* post-reaction complex of the ligand exchange SiHCl3 + In(CH3)3 → SiHCl2CH3 + In(CH3)2Cl in the gas phase, multiplicity = 1: PW6B95-D3(BJ)//ωB97X-D3(BJ) (remark: not checked against measurements) enthalpy at 298 K relative to the separated reactants -118.5 kJ/mol
* a-HfSiO4, reaction Si-O + HBr → Si-Br + H-O of one molecule with one Si-O bond, for one 1.61 Å Si–O bond chosen for a low-energy transition state, attacked Si bonded to 4 O, leaving O bonded to 1 Si and 1 Hf with a bond angle of 109°: rev-vdW-DF2 on r2SCAN+rVV10 geometries (remark: not checked against measurements; a learned potential made the glass; other bonds change too; the search is unsure in glasses with a metal; the molecule is no longer intact at the start) energy of the molecule beside the bond before it reacts (relative to the free gas and the empty glass) -0.01 eV
* alpha-quartz silica, germanium–copper complex (Ge_Si–Cu_i), charge +2, spin 1/2, about C1 symmetry, nucleus: Cu with 4 O at 1.88 to 2.24 Å, part of the defect and with the most spin: DD-PBE0 on HSE06 geometries (remark: transition-metal guests' couplings missed their lab check; the orbital term is left out, and may be large) axial ⁶³Cu hyperfine coupling b (A∥ = a + 2b) 317 MHz
* the reaction CNH* → CN* + H* on Al-terminated Ni2Al3(10-11): harmonic transition-state theory on rev-vdW-DF2 (remark: this method missed its lab check on barriers) log10 of the forward rate constant in s⁻¹ (200 °C) -1.2, log10 of the forward rate constant in s⁻¹ (300 °C) 1.4, log10 of the forward rate constant in s⁻¹ (400 °C) 3.2, log10 of the backward rate constant in s⁻¹ (300 °C, per site at unit coverages) -1.4
* F/Si0.5Ge0.5(100)-(2×1) at a coverage of one F on each dimer atom, etch step (*Ge)(*GeF)(*Si)SiF + H(g) → (*GeF)(*Si)SiHF + *Ge• (H• breaking the Si-Ge back bond, from the Si side), at a site with one Si that starts bonded to F at 1.59, Si at 2.35, Ge at 2.39 and Ge at 2.47 Å, whose 2.39 Å bond breaks, 1.22 nm² cell: r2SCAN+rVV10 (remark: one random arrangement of the alloy) zero-point correction to the reaction energy (from the separated reactants to the product) 0.20 eV
* C (space group Fd-3m), Ni on C's site, charge -2, spin 1, about C3v symmetry, nucleus: C with 4 C at 1.52 to 1.55 Å, 3.97 Å from the atom with the most spin, mean of 3 alike: PBEsol on HSE06 geometries isotropic ¹³C hyperfine coupling a 6.64 MHz, axial ¹³C hyperfine coupling b (A∥ = a + 2b) 0.86 MHz, net spin on the atom (in its Voronoi cell) 0.012 electrons
* P on Si's site with added H near the interface of HfO2/SiO2 on Si(001), distance from interface 1 2.1 Å, within Si, upper (001) face adjoining SiO2: HISS (remark: one site in one model; shallow levels aren't counted; includes a wider rearrangement of the stack) stable charge across the gap of Si 0.00 e
* B4 zinc oxide, copper–sulfur complex (Cu_Zn–S_O), charge +1, spin 1, about Cs symmetry, nucleus: Cu with 3 O at 1.88 to 1.90 Å and 1 S at 2.24 Å, part of the defect and with the most spin: hybrid DFT (HSE06) (remark: transition-metal guests' couplings missed their lab check; the orbital term is left out, and may be large) axial ⁶³Cu hyperfine coupling b (A∥ = a + 2b) -47.6 MHz
* V_C near the SiO2/4H-SiC(1-100) interface, 4-fold Si-coordinated site in 4H-SiC, 5.6 Å away from interface 2: TASK (remark: one site in one model; the same calculation in HSE06 missed its lab check) transition level above valence band of 4H-SiC (+2/+1) 1.33 eV, transition level above valence band of 4H-SiC (+1/0) 1.43 eV, transition level above valence band of 4H-SiC (0/-1) 2.45 eV, transition level above valence band of 4H-SiC (-1/-2) 2.31 eV
* HZO (HfZrO4) (space group No. 7), aluminum–titanium complex (Al_Zr–Ti_Hf), ordered alloy, lowest-energy configuration for each charge state: hybrid DFT (HSE06) (remark: the pair may not be bound; not checked against measurements) transition level above valence band (-2/-3) 5.22 eV, pressure coefficient of the transition level's height above the valence band (-2/-3) 21 meV/GPa, pressure coefficient of the transition level's depth below the conduction band (-2/-3) -10 meV/GPa
* β-ZrF4 (100) facet, ligand transfer F* + SiFCl3 → Cl* + SiF2Cl2, which hands Cl to a top Zr atom (originally bonded to 6 F), in-plane supercell area: 1.54 nm2: r2SCAN+rVV10 (remark: the product has a lower form) length of the new Cl-Zr bond in the product 2.34 Å
* PtF6 adsorbed on the Pt (111) facet: rev-vdW-DF2 zero-point energy change on adsorption 0.02 eV, net Bader charge on the adsorbate -1.15 e, work function change on adsorption (one adsorbate per 1.29 nm²) 1.81 eV, highest harmonic wavenumber of the adsorbate 622 cm-1